Relaxed structures from a DFT study of an O vacancy near the interface of amorphous La2O3 on amorphous SiO2

They can include metastable forms and reference structures, such as a clean host or a free molecule. Learned potentials proposed many of the starting structures, and made any amorphous part.

A periodic cell (La36O123Si35, charge +2), relaxed in r2SCAN:
194
Lattice="11 0 0 0 11 0 0 0 26.0342" pbc="T T T"
La 5.023 10.518 0.043
Si 1.459 4.075 0.071
O 5.822 8.127 0.231
La 1.472 1.013 0.585
O 7.523 10.914 0.586
O 10.108 0.551 0.665
La 8.798 3.103 0.706
O 0.219 3.324 0.801
La 10.32 6.705 0.787
O 2.795 3.51 0.881
O 3.101 10.44 1.039
La 2.835 7.318 1.333
O 6.181 3.434 1.542
O 8.888 5.143 2.106
O 5.456 10.717 2.386
O 0.904 6.479 2.459
O 9.571 8.479 2.462
La 7.299 9.115 2.492
O 1.394 1.011 2.844
O 8.685 2.15 2.789
La 6.555 5.512 2.751
O 4.16 5.962 2.848
La 10.084 0.138 3.223
La 2.866 4.035 3.308
La 6.42 1.733 3.384
O 2.808 8.472 3.378
La 3.284 10.72 3.477
O 6.457 7.619 4.048
O 4.036 2.269 4.1
La 9.679 4.018 4.17
La 0.172 7.691 4.211
O 8.008 10.361 4.356
O 6.969 4.196 4.475
O 1.052 3.846 4.745
O 0.324 9.977 4.866
O 10.222 1.768 4.986
La 4.049 7.269 4.951
La 1.399 1.648 5.591
O 3.636 5.033 5.552
O 9.992 5.885 5.607
O 6.468 1.62 5.675
O 1.8 7.442 6.039
O 3.043 10.763 6.007
La 7.457 8.568 6.117
La 5.39 3.579 6.197
La 8.548 1.003 6.396
La 1.46 5.208 6.737
O 5.303 8.214 6.86
La 1.303 9.542 7.034
O 1.572 2.804 7.592
O 8.77 3.08 7.599
O 7.388 10.367 7.625
O 10.57 0.212 7.843
La 8.812 5.611 7.796
La 4.865 10.512 7.789
O 8.867 7.945 7.876
O 6.279 4.959 8.051
O 5.037 2.026 8.285
O 10.925 5.206 8.571
O 2.823 9.693 8.684
O 2.897 5.389 8.84
La 4.827 6.821 9.042
La 10.632 2.659 9.063
La 9.239 9.852 9.24
La 3.176 2.947 9.323
La 7.046 2.931 9.258
O 5.309 9.095 9.757
O 8.911 1.359 10.109
O 8.491 4.587 10.14
La 1.133 5.996 10.435
O 1.118 3.651 10.681
O 0.121 8.728 10.659
O 2.45 1.171 10.799
La 2.547 9.743 10.914
O 6.041 6.562 11.168
O 3.12 7.272 11.154
O 4.12 3.749 11.519
O 8.419 9.843 11.539
O 6.492 2.362 11.587
La 6.241 8.872 11.743
La 7.939 5.348 12.119
La 8.483 1.148 12.278
Si 5.335 3.122 12.42
La 1.983 2.557 12.511
O 4.57 10.46 12.456
O 10.552 6.259 12.635
La 10.166 8.738 12.75
La 4.177 6.057 12.788
O 5.942 4.388 13.211
O 1.826 5.023 13.168
O 1.351 9.747 13.201
O 0.035 1.584 13.335
O 8.853 3.309 13.322
O 4.536 2.023 13.373
O 8.049 7.552 13.398
Si 4.556 0.418 13.728
Si 0.494 5.661 13.81
O 5.522 7.673 13.935
O 9.372 10.851 14.23
O 3.152 0.26 14.54
Si 10.6 0.766 14.632
Si 6.981 7.69 14.621
Si 1.958 10.156 14.624
O 5.869 0.179 14.666
Si 9.392 3.62 14.771
O 10.65 4.627 14.775
O 0.91 6.891 14.846
O 2.567 8.815 15.345
O 7.25 9.08 15.426
O 3.339 6.074 15.508
O 0.773 10.986 15.451
O 10.054 2.25 15.643
O 8.144 4.068 15.688
O 7.23 6.524 15.721
Si 2.197 7.289 15.746
Si 6.462 10.374 15.947
O 5.521 4.587 16.183
Si 7.07 5.078 16.373
Si 4.098 5.149 16.687
O 7.464 0.352 16.754
O 5.258 9.952 16.952
O 3.179 3.916 17.225
Si 10.412 2.438 17.337
O 0.994 2.518 17.399
O 2.023 7.314 17.351
O 9.711 1.111 17.896
O 4.359 6.196 17.887
O 9.738 3.726 18.046
O 7.459 5.096 17.958
Si 8.083 1.031 18.065
O 7.473 2.513 18.279
Si 2.229 3.101 18.275
Si 3.225 7.215 18.447
Si 5.146 9.623 18.531
Si 8.228 3.888 18.706
O 3.927 8.606 18.783
O 2.922 1.822 18.974
O 6.59 9.018 19.032
O 7.819 0.26 19.426
O 1.617 4.111 19.4
O 4.763 10.962 19.353
O 2.572 6.574 19.746
Si 7.673 9.771 19.988
Si 3.673 0.895 20.086
O 9.178 9.169 20.16
O 8.242 4.076 20.312
Si 2.284 5.156 20.447
O 3.671 4.472 20.888
O 4.484 1.915 21.044
O 2.686 10.961 20.99
O 0.453 8.12 21.137
Si 10.339 9.297 21.305
O 6.956 9.911 21.408
O 0.137 10.726 21.363
Si 4.519 3.381 21.704
O 1.383 5.659 21.706
O 6.021 3.916 21.794
Si 7.639 3.865 21.809
Si 1.426 7.243 22.11
O 3.002 7.763 22.134
Si 1.532 0.052 22.15
O 8.086 2.421 22.414
O 9.562 9.182 22.709
O 1.755 1.544 22.761
O 8.115 5.062 22.784
Si 6.329 10.101 22.84
O 4.78 9.631 22.915
O 3.851 3.259 23.19
Si 4.031 8.229 23.287
O 6.371 0.616 23.405
O 1.528 10.087 23.489
O 0.925 7.518 23.627
O 5.161 7.176 23.727
Si 7.569 1.693 23.778
Si 2.669 2.317 23.862
O 7.174 9.182 23.866
Si 8.726 8.727 23.983
O 8.85 7.155 24.204
Si 8.28 5.633 24.29
O 8.801 0.865 24.457
Si 1.53 8.764 24.507
O 1.639 3.295 24.635
O 3.182 8.533 24.661
O 6.994 2.731 24.844
O 3.46 1.414 24.95
O 6.837 5.783 25.096
O 9.302 4.893 25.239
Si 5.582 6.848 25.294
O 9.296 9.404 25.332
La 4.955 3.653 25.734
Si 8.917 10.923 25.819
O 1.384 5.661 25.993
O 4.454 5.918 25.959
O 0.95 8.74 25.97

A periodic cell (La36O123Si35), relaxed in r2SCAN:
194
Lattice="11 0 0 0 11 0 0 0 26.0342" pbc="T T T"
O 4.64 5.745 0.093
La 4.952 10.407 0.05
O 5.807 8.048 0.287
O 0.939 8.058 0.319
La 1.413 0.783 0.441
O 7.458 10.839 0.556
La 8.745 2.912 0.718
O 0.187 3.323 0.717
La 10.521 6.157 0.729
O 10.009 0.463 0.767
O 2.818 3.265 0.872
O 3.045 10.263 1.109
La 2.909 7.114 1.357
O 6.207 3.277 1.526
O 8.89 4.954 2.127
O 5.423 10.614 2.449
O 1.045 6.047 2.52
La 7.309 9.041 2.476
La 6.527 5.38 2.701
O 9.576 8.544 2.718
O 8.639 2.044 2.847
O 1.351 0.895 2.884
O 4.192 5.784 2.944
La 10.099 0.029 3.26
La 2.759 3.927 3.268
La 6.373 1.599 3.418
O 2.738 8.295 3.403
La 3.189 10.597 3.465
O 6.458 7.534 4.028
La 0.27 7.598 4.112
O 4.015 2.242 4.161
La 9.643 3.914 4.197
O 7.923 10.337 4.422
O 6.957 4.121 4.492
O 1.022 3.731 4.795
O 0.402 9.871 4.89
O 10.215 1.674 5.034
La 4.064 7.168 4.968
La 1.387 1.569 5.637
O 3.579 4.979 5.617
O 10.024 5.814 5.618
O 6.396 1.535 5.75
O 3.052 10.698 6.03
O 1.811 7.385 6.065
La 7.468 8.552 6.071
La 5.335 3.521 6.153
La 8.515 0.977 6.405
La 1.421 5.164 6.716
O 5.314 8.175 6.869
La 1.294 9.459 7.038
O 1.546 2.782 7.646
O 8.776 3.087 7.577
O 7.39 10.334 7.649
La 4.859 10.521 7.74
O 10.556 0.159 7.836
La 8.813 5.614 7.753
O 8.896 7.939 7.857
O 6.263 4.95 8.062
O 5.002 2.014 8.309
O 10.911 5.224 8.587
O 2.818 9.716 8.701
O 2.892 5.428 8.871
La 4.838 6.832 9.02
La 10.611 2.72 9.096
La 7.03 2.943 9.212
La 9.238 9.853 9.224
La 3.168 2.985 9.334
O 5.29 9.125 9.764
O 8.907 1.376 10.103
O 8.525 4.561 10.118
La 1.139 6.058 10.423
O 1.118 3.71 10.718
O 0.141 8.736 10.676
O 2.473 1.223 10.836
La 2.591 9.797 10.913
O 6.079 6.602 11.136
O 3.128 7.327 11.192
O 4.127 3.823 11.518
O 6.509 2.443 11.562
O 8.442 9.885 11.562
La 6.266 8.908 11.716
La 7.96 5.372 12.076
La 8.487 1.206 12.273
Si 5.354 3.197 12.4
La 2.006 2.624 12.539
O 4.617 10.515 12.469
O 10.631 6.325 12.628
La 4.191 6.121 12.8
La 10.201 8.795 12.757
O 5.967 4.458 13.193
O 1.357 9.879 13.212
O 0.018 1.716 13.327
O 8.844 3.375 13.343
O 1.868 5.066 13.265
O 4.574 2.095 13.355
O 8.122 7.524 13.384
Si 4.601 0.495 13.724
Si 0.526 5.741 13.846
O 5.595 7.724 13.895
O 9.388 10.967 14.237
O 3.187 0.368 14.528
Si 10.588 0.917 14.639
Si 7.049 7.738 14.588
Si 1.95 10.315 14.633
O 5.929 0.288 14.651
Si 9.377 3.718 14.789
O 10.622 4.743 14.793
O 0.916 6.998 14.867
O 7.356 9.178 15.28
O 0.79 0.177 15.448
O 3.424 6.391 15.431
O 2.489 9 15.424
O 10.045 2.354 15.662
O 8.116 4.177 15.68
O 7.257 6.649 15.776
Si 2.185 7.457 15.774
Si 6.523 10.407 15.888
O 5.491 4.75 16.117
Si 7.049 5.183 16.379
Si 4.085 5.385 16.591
O 7.483 0.324 16.803
O 5.294 9.867 16.791
O 2.974 4.267 16.929
Si 10.413 2.519 17.387
O 0.988 2.665 17.423
O 2.035 7.384 17.383
O 9.715 1.172 17.898
O 4.38 6.327 17.866
O 9.687 3.8 18.049
O 7.393 5.125 17.969
Si 8.089 1.049 18.102
Si 2.264 3.398 18.125
O 7.448 2.528 18.224
Si 5.167 9.728 18.405
Si 3.253 7.335 18.481
O 3.332 2.288 18.555
Si 8.17 3.904 18.698
O 3.933 8.755 18.737
O 6.598 9.128 18.943
O 4.844 0.173 19.037
O 1.731 4.385 19.299
O 7.838 0.324 19.494
Si 3.731 1.17 19.683
O 2.718 6.724 19.84
Si 7.621 9.815 20.015
O 2.461 0.38 20.223
O 9.094 9.182 20.23
O 8.169 4.033 20.299
Si 2.31 5.309 20.513
O 4.517 2.015 20.834
Si 1.183 1.139 21.137
O 3.617 4.55 21.062
O 0.363 8.169 21.197
O 0.115 10.801 21.203
Si 10.332 9.428 21.315
O 6.751 9.864 21.368
Si 4.494 3.364 21.701
O 1.361 5.815 21.74
Si 7.609 3.807 21.81
O 5.997 3.915 21.844
Si 1.331 7.388 22.23
O 2.897 7.907 22.264
O 8.054 2.357 22.405
O 2.071 1.091 22.656
O 8.152 5.01 22.735
O 9.559 9.335 22.741
Si 6.313 9.98 22.885
O 3.91 3.043 23.193
O 4.763 9.597 23.169
O 6.45 0.487 23.451
Si 3.884 8.253 23.477
O 0.818 7.694 23.741
Si 7.595 1.615 23.782
Si 2.781 1.952 23.778
O 7.197 8.968 23.785
O 4.946 7.101 23.865
Si 8.791 8.658 23.953
O 9.019 7.075 24.092
Si 8.334 5.602 24.225
O 8.832 0.84 24.516
O 1.686 2.865 24.622
O 6.999 2.663 24.831
O 3.04 8.546 24.846
O 0.983 10.245 24.81
Si 1.338 8.72 24.943
O 3.633 1.21 24.965
O 6.905 5.843 24.999
O 9.254 4.749 25.192
Si 5.601 6.771 25.337
O 9.229 9.301 25.371
La 4.946 3.466 25.697
O 1.592 5.383 25.801
Si 8.887 10.831 25.835
Si 1.544 3.803 26

A periodic cell (La36O123Si35, charge +1, net moment 1 μB), relaxed in r2SCAN:
194
Lattice="11 0 0 0 11 0 0 0 26.0342" pbc="T T T"
Si 1.486 3.874 0.002
O 4.542 5.777 0.003
La 4.963 10.399 0.07
O 5.823 8.031 0.288
O 0.958 8.194 0.301
La 1.403 0.821 0.431
O 7.459 10.825 0.568
O 10.02 0.443 0.749
La 8.777 2.955 0.73
O 0.198 3.191 0.71
La 10.382 6.412 0.833
O 2.805 3.358 0.862
O 3.049 10.323 1.079
La 2.853 7.08 1.358
O 6.208 3.292 1.554
O 8.881 4.947 2.153
O 5.421 10.591 2.435
O 0.972 6.106 2.542
O 9.557 8.291 2.545
La 7.316 9.003 2.48
O 8.655 2.03 2.841
La 6.55 5.377 2.768
O 1.345 0.898 2.864
O 4.191 5.774 2.923
La 10.109 0.053 3.245
La 2.785 3.904 3.29
La 6.386 1.578 3.407
O 2.744 8.296 3.396
La 3.182 10.592 3.456
O 4.045 2.222 4.139
O 6.455 7.523 4.053
La 9.662 3.908 4.206
La 0.241 7.577 4.166
O 7.984 10.273 4.384
O 6.992 4.101 4.529
O 1.037 3.716 4.809
O 0.37 9.854 4.87
O 10.22 1.658 5.017
La 4.058 7.164 4.961
O 3.602 4.956 5.606
O 10.033 5.805 5.627
O 6.403 1.487 5.729
La 1.379 1.558 5.667
O 3.04 10.693 6.007
O 1.824 7.371 6.076
La 7.452 8.541 6.098
La 5.349 3.489 6.162
La 8.529 0.963 6.41
La 1.443 5.149 6.733
O 5.296 8.169 6.879
La 1.294 9.454 7.033
O 8.777 3.068 7.57
O 1.547 2.773 7.663
O 7.389 10.328 7.656
La 4.851 10.521 7.736
O 10.559 0.142 7.809
La 8.813 5.596 7.753
O 8.881 7.922 7.864
O 6.269 4.932 8.065
O 5.005 2.005 8.295
O 10.916 5.214 8.587
O 2.793 9.782 8.692
O 2.897 5.416 8.867
La 4.839 6.812 9.017
La 10.609 2.733 9.115
La 7.034 2.927 9.214
La 9.252 9.841 9.224
La 3.175 2.973 9.347
O 5.236 9.129 9.776
O 8.912 1.362 10.097
O 8.542 4.536 10.114
La 1.136 6.059 10.424
O 1.125 3.707 10.726
O 0.131 8.707 10.66
O 2.496 1.224 10.856
La 2.622 9.798 10.906
O 6.085 6.6 11.128
O 3.124 7.316 11.185
O 4.132 3.825 11.527
O 6.514 2.448 11.564
O 8.441 9.878 11.553
La 6.265 8.905 11.707
La 7.963 5.372 12.063
La 8.488 1.201 12.264
Si 5.362 3.202 12.407
La 2.01 2.621 12.548
O 4.634 10.518 12.476
O 10.627 6.314 12.628
La 10.201 8.783 12.743
La 4.191 6.117 12.792
O 5.975 4.465 13.198
O 1.351 9.881 13.191
O 0.008 1.704 13.314
O 8.841 3.38 13.337
O 1.867 5.059 13.281
O 4.588 2.101 13.367
O 8.118 7.528 13.39
Si 4.6 0.5 13.728
Si 0.522 5.737 13.848
O 5.587 7.725 13.892
O 9.373 10.957 14.239
O 3.173 0.383 14.51
Si 10.584 0.898 14.621
Si 7.039 7.734 14.588
Si 1.948 10.315 14.609
O 5.905 0.284 14.684
Si 9.369 3.723 14.782
O 10.614 4.747 14.804
O 0.915 7 14.864
O 7.333 9.165 15.309
O 0.785 0.164 15.437
O 3.417 6.374 15.441
O 2.51 8.999 15.386
O 10.046 2.353 15.65
O 8.11 4.16 15.69
O 7.241 6.634 15.77
Si 2.19 7.464 15.753
Si 6.505 10.398 15.907
O 5.484 4.733 16.152
Si 7.047 5.173 16.384
Si 4.089 5.397 16.611
O 7.467 0.322 16.82
O 5.279 9.865 16.83
O 2.974 4.293 17.011
Si 10.403 2.52 17.349
O 0.982 2.646 17.439
O 2.039 7.428 17.366
O 9.715 1.18 17.897
O 4.389 6.366 17.866
O 9.7 3.799 18.039
O 7.403 5.128 17.976
Si 8.089 1.055 18.099
Si 2.252 3.376 18.143
O 7.454 2.535 18.248
Si 5.169 9.709 18.437
Si 3.239 7.348 18.473
O 3.295 2.232 18.568
Si 8.188 3.913 18.701
O 3.922 8.757 18.805
O 6.603 9.116 18.969
O 4.86 0.157 19.093
O 1.7 4.252 19.403
O 7.854 0.325 19.494
Si 3.77 1.179 19.703
O 2.637 6.685 19.783
Si 7.638 9.82 20.013
O 9.126 9.194 20.204
O 2.485 0.382 20.262
O 8.231 4.04 20.306
Si 2.307 5.289 20.516
O 4.491 2.03 20.872
O 3.66 4.587 21.029
O 0.37 8.127 21.203
Si 10.308 9.35 21.334
O 0.157 10.743 21.276
O 6.813 9.877 21.385
Si 1.732 0.037 21.683
Si 4.529 3.413 21.699
Si 7.652 3.808 21.812
O 6.039 3.925 21.799
O 1.363 5.771 21.755
Si 1.344 7.344 22.249
O 2.92 7.829 22.241
O 8.075 2.349 22.399
O 2.005 1.357 22.615
O 9.52 9.302 22.733
O 8.183 4.984 22.772
Si 6.297 10.028 22.875
O 4.738 9.621 23.063
O 3.933 3.132 23.189
O 6.401 0.544 23.423
Si 3.909 8.257 23.435
O 0.831 7.701 23.74
Si 7.586 1.628 23.782
Si 2.787 2.106 23.815
O 5.014 7.154 23.824
O 7.164 9.058 23.833
Si 8.74 8.671 23.973
O 8.932 7.092 24.09
Si 8.315 5.594 24.264
O 8.804 0.807 24.496
O 1.685 3.014 24.598
O 1.056 10.303 24.652
O 7.021 2.69 24.829
O 3.071 8.561 24.802
O 3.601 1.275 24.938
Si 1.373 8.776 24.901
O 6.862 5.79 25.015
O 9.268 4.824 25.263
Si 5.583 6.775 25.322
O 9.245 9.3 25.37
La 4.968 3.507 25.746
Si 8.877 10.828 25.837
O 1.434 5.455 25.893

A periodic cell (La36O123Si35), relaxed in r2SCAN:
194
Lattice="11 0 0 0 11 0 0 0 26.0342" pbc="T T T"
La 4.967 10.416 0.02
O 4.653 5.768 0.132
O 0.961 8.093 0.282
O 5.851 8.054 0.333
La 1.425 0.797 0.441
O 7.473 10.836 0.534
La 8.762 2.927 0.722
La 10.517 6.218 0.731
O 10.015 0.488 0.76
O 0.208 3.317 0.75
O 2.838 3.288 0.886
O 3.07 10.263 1.092
La 2.905 7.162 1.353
O 6.215 3.302 1.533
O 8.9 4.974 2.128
O 5.44 10.653 2.423
O 1.043 6.098 2.516
La 7.314 9.064 2.464
La 6.532 5.417 2.693
O 9.582 8.542 2.688
O 1.357 0.872 2.886
O 8.641 2.055 2.854
O 4.196 5.826 2.954
La 10.103 0.039 3.256
La 2.774 3.979 3.267
La 6.378 1.636 3.412
O 2.737 8.33 3.41
La 3.225 10.613 3.447
O 6.461 7.562 4.028
La 0.256 7.611 4.126
O 3.977 2.256 4.181
La 9.65 3.933 4.193
O 7.933 10.348 4.42
O 6.941 4.146 4.481
O 1.027 3.771 4.777
O 0.345 9.868 4.919
O 10.242 1.696 5.029
La 4.062 7.199 4.973
La 1.431 1.598 5.59
O 3.583 5.007 5.621
O 10.014 5.83 5.619
O 6.412 1.565 5.737
O 3.049 10.7 6.023
O 1.805 7.404 6.075
La 7.477 8.558 6.063
La 5.337 3.543 6.155
La 8.527 0.983 6.384
La 1.424 5.18 6.717
O 5.322 8.187 6.869
La 1.286 9.484 7.041
O 1.571 2.785 7.621
O 8.781 3.087 7.58
O 7.394 10.349 7.634
La 4.864 10.519 7.743
La 8.813 5.619 7.762
O 10.55 0.192 7.873
O 8.892 7.945 7.863
O 6.255 4.958 8.056
O 5.009 2.015 8.309
O 10.911 5.216 8.582
O 2.829 9.699 8.701
O 2.889 5.428 8.875
La 4.835 6.839 9.016
La 10.628 2.676 9.06
La 7.035 2.948 9.21
La 9.216 9.86 9.226
La 3.174 2.987 9.326
O 5.316 9.124 9.755
O 8.901 1.389 10.108
O 8.495 4.596 10.116
La 1.126 6.039 10.42
O 1.112 3.697 10.704
O 0.125 8.751 10.676
O 2.46 1.218 10.819
La 2.56 9.791 10.909
O 6.053 6.604 11.147
O 3.108 7.333 11.195
O 4.113 3.819 11.525
O 6.503 2.456 11.562
O 8.422 9.892 11.563
La 6.248 8.911 11.726
La 7.94 5.379 12.079
La 8.478 1.214 12.27
Si 5.344 3.199 12.405
La 1.994 2.614 12.524
O 4.593 10.511 12.47
O 10.607 6.325 12.63
La 4.172 6.121 12.796
La 10.18 8.796 12.753
O 5.949 4.459 13.204
O 1.329 9.884 13.204
O 0.004 1.707 13.322
O 8.834 3.383 13.343
O 1.841 5.057 13.263
O 4.572 2.09 13.357
O 8.097 7.538 13.393
Si 4.578 0.49 13.726
Si 0.505 5.742 13.845
O 5.569 7.721 13.907
O 9.364 10.966 14.24
O 3.154 0.384 14.515
Si 10.573 0.907 14.632
Si 7.023 7.733 14.6
Si 1.93 10.315 14.622
O 5.887 0.263 14.673
Si 9.36 3.722 14.791
O 10.597 4.756 14.806
O 0.908 7.001 14.86
O 7.322 9.163 15.318
O 0.768 0.164 15.447
O 3.406 6.373 15.435
O 2.496 8.998 15.39
O 10.042 2.356 15.655
O 8.095 4.153 15.691
O 7.236 6.624 15.77
Si 2.181 7.461 15.76
Si 6.483 10.393 15.915
O 5.469 4.731 16.147
Si 7.031 5.165 16.388
Si 4.069 5.389 16.61
O 7.445 0.328 16.812
O 5.261 9.857 16.832
O 2.944 4.293 16.989
Si 10.402 2.507 17.368
O 0.98 2.628 17.442
O 2.03 7.419 17.368
O 9.699 1.165 17.884
O 4.375 6.356 17.862
O 9.688 3.786 18.05
O 7.391 5.117 17.976
Si 8.075 1.041 18.105
Si 2.256 3.363 18.144
O 7.444 2.524 18.254
Si 5.155 9.713 18.448
O 3.342 2.26 18.547
Si 3.229 7.337 18.485
Si 8.173 3.901 18.708
O 3.916 8.744 18.803
O 6.594 9.108 18.959
O 4.856 0.161 19.085
O 1.688 4.245 19.388
O 7.847 0.302 19.492
Si 3.742 1.177 19.707
O 2.631 6.658 19.784
Si 7.646 9.79 20.007
O 2.446 0.438 20.229
O 9.122 9.156 20.189
O 8.198 4.044 20.31
Si 2.278 5.266 20.526
O 4.523 2.029 20.853
O 3.622 4.556 21.05
O 0.346 8.064 21.171
O 0.179 10.718 21.212
Si 10.348 9.352 21.296
O 6.818 9.84 21.38
Si 4.506 3.388 21.708
O 1.315 5.749 21.741
Si 1.857 10.794 21.72
Si 7.617 3.823 21.818
O 6.008 3.944 21.827
Si 1.354 7.342 22.223
O 2.98 7.625 22.279
O 8.048 2.367 22.405
O 2.024 1.285 22.604
O 9.548 9.27 22.709
O 8.155 5.017 22.758
Si 6.338 9.961 22.883
O 4.791 9.555 23.11
O 3.934 3.09 23.209
O 6.451 0.478 23.442
Si 3.903 8.22 23.445
O 0.832 7.713 23.718
Si 7.593 1.611 23.779
Si 2.784 2.016 23.786
O 7.214 8.976 23.82
O 5.001 7.122 23.91
Si 8.806 8.649 23.964
O 9.024 7.069 24.147
Si 8.344 5.592 24.255
O 8.841 0.841 24.496
O 1.697 2.916 24.64
O 6.998 2.652 24.835
O 3.057 8.571 24.804
O 0.988 10.284 24.807
O 3.628 1.23 24.948
Si 1.361 8.754 24.9
O 6.923 5.821 25.052
O 9.285 4.739 25.201
Si 5.63 6.782 25.378
O 9.274 9.317 25.36
La 4.96 3.497 25.706
O 1.588 5.408 25.836
Si 8.905 10.841 25.821
Si 1.551 3.829 26.031

A periodic cell (La36O123Si35), relaxed in r2SCAN:
194
Lattice="11 0 0 0 11 0 0 0 26.0342" pbc="T T T"
Si 1.291 3.939 0.023
La 4.937 10.415 0.083
O 5.683 8.077 0.279
O 0.925 8.233 0.346
La 1.332 0.914 0.401
O 7.417 10.798 0.589
La 8.695 3.012 0.743
O 2.668 3.356 0.746
O 9.976 0.437 0.789
O 0.071 3.347 0.91
La 10.284 6.483 0.891
O 3.038 10.56 1.054
La 2.783 7.01 1.357
O 6 3.236 1.503
O 8.726 4.995 2.147
O 5.378 10.524 2.443
La 7.25 8.964 2.494
O 0.862 6.107 2.569
O 9.524 8.297 2.55
La 6.4 5.295 2.733
O 8.57 2.047 2.811
O 1.279 0.972 2.894
O 4.051 5.709 2.9
La 10.054 0.059 3.25
La 2.684 3.785 3.272
La 6.318 1.542 3.4
O 2.705 8.29 3.351
La 3.098 10.623 3.461
O 6.376 7.454 4.019
O 4.006 2.159 4.065
La 9.608 3.918 4.178
La 0.201 7.586 4.197
O 7.933 10.236 4.376
O 6.913 4.023 4.501
O 0.979 3.658 4.838
La 4.001 7.133 4.935
O 0.377 9.878 4.86
O 10.094 1.659 5.008
O 3.575 4.905 5.583
O 9.98 5.785 5.609
O 6.298 1.409 5.736
La 1.229 1.497 5.743
O 3.018 10.681 5.973
O 1.802 7.342 6.066
La 7.408 8.493 6.083
La 5.325 3.472 6.183
La 8.446 0.966 6.439
La 1.438 5.1 6.741
O 5.25 8.149 6.85
La 1.319 9.428 7.047
O 8.726 3.063 7.571
O 7.37 10.271 7.632
O 10.588 0.147 7.715
O 1.511 2.75 7.692
La 4.858 10.541 7.673
La 8.804 5.573 7.774
O 8.867 7.894 7.807
O 6.271 4.925 8.049
O 5.018 1.993 8.292
O 10.917 5.189 8.589
O 2.804 9.899 8.657
O 2.907 5.374 8.833
La 4.84 6.775 9.034
La 10.572 2.746 9.155
La 9.305 9.785 9.168
La 7.017 2.93 9.269
La 3.167 2.925 9.372
O 5.19 9.105 9.807
O 8.875 1.316 10.043
O 8.572 4.5 10.136
La 1.169 6.043 10.43
O 0.127 8.522 10.512
O 1.145 3.629 10.718
O 2.643 1.19 10.909
La 2.871 9.784 10.882
O 6.144 6.541 11.113
O 3.2 7.245 11.112
O 8.51 9.78 11.429
O 4.179 3.783 11.524
O 6.541 2.397 11.589
La 6.382 8.817 11.698
La 8.048 5.313 12.139
La 8.524 1.108 12.243
Si 5.391 3.158 12.427
O 4.86 10.516 12.443
La 1.997 2.549 12.571
O 10.654 6.204 12.633
La 10.3 8.713 12.658
La 4.255 6.072 12.777
O 0.018 1.41 13.025
O 1.573 9.683 13.062
O 6 4.424 13.221
O 1.953 5.02 13.183
O 8.863 3.326 13.254
O 4.62 2.063 13.399
O 8.201 7.568 13.407
Si 4.758 0.459 13.724
Si 0.579 5.585 13.817
O 5.689 7.659 13.902
O 9.506 10.649 14.041
O 3.351 0.191 14.495
Si 10.609 0.742 14.459
Si 2.075 10.173 14.503
O 6.122 0.31 14.634
Si 7.131 7.701 14.63
Si 9.477 3.455 14.733
O 10.774 4.46 14.688
O 0.973 6.816 14.869
O 0.889 0.05 15.223
O 9.975 2.01 15.317
O 2.564 8.859 15.338
O 3.552 6.314 15.42
O 7.318 9.097 15.453
O 8.297 4.063 15.687
O 7.418 6.543 15.742
Si 2.25 7.33 15.714
Si 6.728 10.51 15.924
O 5.673 4.719 16.3
Si 7.287 5.093 16.421
Si 4.249 5.401 16.634
O 7.888 0.363 16.672
O 3.07 4.337 16.996
O 5.493 10.323 16.96
O 2.07 7.309 17.326
O 1 2.793 17.9
O 4.473 6.429 17.867
Si 8.34 1.103 18.031
O 7.753 5.112 17.995
O 7.66 2.567 18.146
O 9.948 1.226 18.215
Si 2.394 3.536 18.232
Si 3.308 7.449 18.379
O 3.87 8.94 18.469
Si 5.153 9.906 18.476
O 3.515 2.446 18.634
Si 8.206 3.87 18.945
Si 10.832 2.374 18.981
O 6.452 9.145 19.126
O 9.811 3.655 19.187
O 4.769 0.218 19.348
O 7.794 0.336 19.335
O 1.955 4.511 19.469
Si 3.734 1.357 19.807
O 2.81 6.979 19.816
Si 7.556 9.921 20.034
O 2.313 0.681 20.187
O 9.002 9.215 20.257
O 7.522 4.009 20.409
Si 2.505 5.582 20.551
Si 0.922 1.206 20.888
O 4.33 2.206 21.058
O 3.887 4.921 21.072
O 10.922 10.939 21.088
O 0.345 8.33 21.212
Si 10.228 9.498 21.31
O 6.814 10.197 21.437
O 1.463 5.992 21.734
Si 4.343 3.602 21.877
Si 7.394 3.797 22
O 1.43 1.817 22.33
Si 1.319 7.547 22.252
O 2.855 8.124 22.252
O 5.825 3.853 22.442
O 7.968 2.342 22.473
O 8.123 4.989 22.79
O 9.54 9.485 22.764
Si 6.283 10.108 22.924
O 4.737 9.696 23.126
O 3.354 3.485 23.154
Si 3.852 8.376 23.478
O 6.338 0.557 23.645
Si 2.281 2.317 23.647
O 4.883 7.19 23.83
O 0.801 7.796 23.759
O 7.163 9.04 23.756
Si 7.542 1.647 23.887
O 8.992 7.143 23.927
Si 8.754 8.721 23.925
Si 8.318 5.69 24.236
O 8.784 0.837 24.558
O 3.194 1.397 24.609
O 1.202 3.065 24.624
O 0.937 10.358 24.719
O 6.995 2.729 24.919
O 3.021 8.674 24.852
O 6.891 5.99 24.981
Si 1.313 8.849 24.954
O 9.233 4.918 25.269
Si 5.524 6.814 25.302
O 9.186 9.291 25.375
La 4.808 3.456 25.633
O 1.339 5.518 25.901
Si 8.843 10.821 25.875
O 4.565 5.735 26.019
